Simulation summary

formula  symmetry  system  functional  remark  result
NbAu  P4/mmm, #123  +2% isotropic strain within the (001) plane  optB88-vdW  -  calculated energy gap 0.00 eV
ScTaN₂O  P4mm, #99  pressurized to 10 GPa  DFT (PBEsol)  -  mean atomic volume 12.3 Å^3/atom
Ta2Ir5Co  Amm2  -0.5% biaxial strain in the (001) plane  DFT (PBEsol)  -  average DOS within approximately ±0.2 eV of the Fermi level 0.467 states/eV per atom; strain energy per atom 1.625 meV per atom; mean in-plane normal stress in the tension-positive convention -3.525 GPa
TiMnCrO6  P312  +1.2% shear strain between [0001] and [1-100]  DFT (PBEsol)  not the ground state  total magnetic moment per atom 0.56 μB/atom